Calculations on RuMo2IrSi8 (space group Cmmm) with PET-OMAD-S (machine-learned potential) (remark: doubtful: the cell and its end members may not have kept one structure) yield an energy of mixing from RuMo3Si8 and RuIr3Si8 in the Cmmm structure of 36.73 meV/atom.